When the point defect Au_Al in wurtzite aluminum nitride (charge +2, spin 1, about C3v symmetry, nucleus: Al with 4 N at 1.86 to 1.89 Å, 1.89 Å from the atom with the most spin, mean of 6 alike) is calculated with DD-PBE0 on HSE06 geometries, the ²⁷Al C_Q is 4.93 MHz and the N↑ − N↓ in the atom's Voronoi cell is 0.005 electrons.
When Ga on Al's site next to interstitial O in α-Al2O3 in R-3c (charge -1, spin 1/2, about C1 symmetry, nucleus: Al with 6 O at 1.83 to 2.05 Å, 1.85 Å from the atom with the most spin) is calculated with DD-PBE0 on HSE06 geometries (remark: this charge is never the stable one), the ²⁷Al C_Q is -7.60 MHz and the N↑ − N↓ in the atom's Voronoi cell is -0.005 electrons.